compound; space group; theory; result
Mn₃Sn(PO₄)₄; Pm, no. 6; r²SCAN+U; "electron mass (along b) 1.0 m_e; electron mass (along c) 18 m_e"
Rb3Tm3NpS8; R-3m; r²SCAN+rVV10; electron mass (in the ab plane) 2.4 m_e
Ag4SiSe4; Cm; DFT-r2SCAN; "electron mass (along b) 0.19 m_e; electron mass (at 12° from the normal to the bc plane) 0.23 m_e; electron mass (at 12° from c) 0.52 m_e"
YCrCl6; C2; r²SCAN+U+rVV10; "electron mass (at 6° from [101]) 1.9 m_e; electron mass (along b) 7.2 m_e; electron mass (at 4° from [10−1]) 33 m_e"
CaGe(BO₃)₂; C2/c, no. 15; DFT-r2SCAN; "electron mass (at 2° from the normal to the bc plane) 0.54 m_e; electron mass (along b) 0.72 m_e; electron mass (at 2° from c) 0.98 m_e"
KH₂Br; Pmmn, no. 59; r²SCAN+rVV10; "electron mass (along a) 0.50 m_e; electron mass (along b) 0.56 m_e; electron mass (along c) 0.67 m_e"
Cs₂SnBr₂Cl₂; I4/mmm, no. 139; r²SCAN+rVV10; "electron mass (in the ab plane) 0.24 m_e; electron mass (along c) 3.7 m_e"
Na₂Ba₄Ru₂O₁₁; Amm2, no. 38; DFT-r2SCAN; "electron mass (along c) 7.1 m_e; electron mass (along b) 7.3 m_e; electron mass (along a) 18 m_e"